Calculations on hole self-trapping in orthorhombic BiMg2O2(PO4) (Pnma) with r²SCAN yield a self-trapping energy EST of 0.78 eV, a trap level above the valence band edge of 1.87 eV and a lattice distortion energy of 1.09 eV.

With r²SCAN, we obtain for hole self-trapping in monoclinic Li5ReO6 (C2/m) a self-trapping energy EST of 0.87 eV, a trap level above the valence band edge of 2.29 eV, a lattice distortion energy of 1.42 eV and a hopping barrier of 0.27 eV.

With r²SCAN, we obtain for hole self-trapping in monoclinic Ag4HgGe2S7 (Cc) (remark: no self-trapped carrier was found) a self-trapping energy EST of 0.00 eV.

With r²SCAN, we obtain for an electron trapped by its own lattice distortion in monoclinic CaS3O10 (P2_1/c) a self-trapping energy EST of 3.62 eV, a level depth from the CBM (E_CBM − E) of 6.08 eV, a lattice distortion energy of 2.46 eV and a hopping barrier of 1.40 eV.

With r²SCAN+rVV10, we obtain for hole self-trapping in triclinic CuP10 (P-1) (remark: no self-trapped carrier was found) a self-trapping energy EST of 0.00 eV.

With r²SCAN, we obtain for an electron trapped by its own lattice distortion in tetragonal SrBe2N2 (I4/mcm) (remark: no self-trapped carrier was found) a self-trapping energy EST of 0.00 eV.

Calculations on hole self-trapping in monoclinic Ti2Rh2SbAs (Pm) with r²SCAN (remark: no self-trapped carrier was found) yield a self-trapping energy EST of 0.00 eV.

Calculations on an electron trapped by its own lattice distortion in tetragonal Sr2RhTaO6 (I4/m) with r²SCAN yield a self-trapping energy EST of 0.18 eV, a level depth from the CBM (E_CBM − E) of 0.96 eV and a lattice distortion energy of 0.78 eV.

Calculations on an electron trapped by its own lattice distortion in monoclinic C9H7NO4Zn (C2/c) with r²SCAN+rVV10 yield a self-trapping energy EST of 0.39 eV, a level depth from the CBM (E_CBM − E) of 0.96 eV, a lattice distortion energy of 0.57 eV and a hopping barrier of 0.39 eV.

Calculations on hole self-trapping in tetragonal Li5TlO4 (P4_2/nmc) with r²SCAN yield a self-trapping energy EST of 0.46 eV, a trap level above the valence band edge of 1.73 eV and a lattice distortion energy of 1.27 eV.

With r²SCAN, we obtain for an electron trapped by its own lattice distortion in tetragonal AgMg2InS4 (I-42m) (remark: no self-trapped carrier was found) a self-trapping energy EST of 0.00 eV.

Calculations on hole self-trapping in cinnabar-type mercury selenide with r²SCAN+rVV10 (remark: no self-trapped carrier was found) yield a self-trapping energy EST of 0.00 eV.

With r²SCAN, we obtain for a self-trapped hole in SrCu2GeSe4 (Ama2) (remark: no self-trapped carrier was found) a self-trapping energy EST of 0.00 eV.

Calculations on an electron trapped by its own lattice distortion in orthorhombic strontium stannate (Cmcm) with r²SCAN (remark: no self-trapped carrier was found) yield a self-trapping energy EST of 0.00 eV.

With r²SCAN, we obtain for hole self-trapping in tetragonal yttrium fluorosulfide a self-trapping energy EST of 0.07 eV, a trap level above the valence band edge of 0.71 eV and a lattice distortion energy of 0.64 eV.

Calculations on hole self-trapping in cassiterite (tin dioxide) with r²SCAN yield a self-trapping energy EST of 0.19 eV, a trap level above the valence band edge of 1.10 eV, a lattice distortion energy of 0.91 eV and a hopping barrier of 0.13 eV.

With r²SCAN, we obtain for an electron trapped by its own lattice distortion in rhombohedral PZT 50/50 (R3m) a self-trapping energy EST of 0.39 eV, a level depth from the CBM (E_CBM − E) of 1.16 eV and a lattice distortion energy of 0.77 eV.

Calculations on a self-trapped electron in wurtzite InAs (P63mc) with r²SCAN+rVV10 (remark: no self-trapped carrier was found) yield a self-trapping energy EST of 0.00 eV.

With r²SCAN, we obtain for an electron trapped by its own lattice distortion in tetragonal ZnBeGe2N4 (I-4) (remark: no self-trapped carrier was found) a self-trapping energy EST of 0.00 eV.

Calculations on an electron trapped by its own lattice distortion in chalcopyrite copper gallium sulfide with r²SCAN (remark: no self-trapped carrier was found) yield a self-trapping energy EST of 0.00 eV.

With r²SCAN, we obtain for an electron trapped by its own lattice distortion in ilmenite-type zinc metastannate (remark: no self-trapped carrier was found) a self-trapping energy EST of 0.00 eV.

Calculations on a self-trapped electron in MgCd4Se5 (I-4) with r²SCAN+rVV10 (remark: no self-trapped carrier was found) yield a self-trapping energy EST of 0.00 eV.

With r²SCAN+rVV10, we obtain for an electron trapped by its own lattice distortion in tetragonal Ga4GeSb2Te (I-42m) (remark: no self-trapped carrier was found) a self-trapping energy EST of 0.00 eV.

With r²SCAN, we obtain for an electron trapped by its own lattice distortion in tetragonal Ba3Hf2O7 (I4/mmm) (remark: no self-trapped carrier was found) a self-trapping energy EST of 0.00 eV.

With r²SCAN, we obtain for a self-trapped hole in InAl3P4 (P-43m) (remark: no self-trapped carrier was found) a self-trapping energy EST of 0.00 eV.

Calculations on a self-trapped hole in ZnSnAsP (I212121) with r²SCAN (remark: no self-trapped carrier was found) yield a self-trapping energy EST of 0.00 eV.

Calculations on a self-trapped electron in RbAgSe4 (P212121) with r²SCAN+rVV10 yield a self-trapping energy EST of 0.23 eV, a level depth from the CBM (E_CBM − E) of 0.83 eV, a lattice distortion energy of 0.60 eV and a hopping barrier of 0.23 eV.

Calculations on a self-trapped hole in orthorhombic ZnGeN2 (Pna21) with r²SCAN (remark: no self-trapped carrier was found) yield a self-trapping energy EST of 0.00 eV.

Calculations on hole self-trapping in cubic Ga4AsP3 (P-43m) with r²SCAN (remark: no self-trapped carrier was found) yield a self-trapping energy EST of 0.00 eV.

With r²SCAN, we obtain for an electron trapped by its own lattice distortion in β-tellurium trioxide (remark: no self-trapped carrier was found) a self-trapping energy EST of 0.00 eV.

Calculations on an electron trapped by its own lattice distortion in tetragonal SrCaMg2F8 (I-4) with r²SCAN (remark: no self-trapped carrier was found) yield a self-trapping energy EST of 0.00 eV.

With r²SCAN, we obtain for an electron trapped by its own lattice distortion in tetragonal SrGaAlS4 (P4/nbm) (remark: no self-trapped carrier was found) a self-trapping energy EST of 0.00 eV.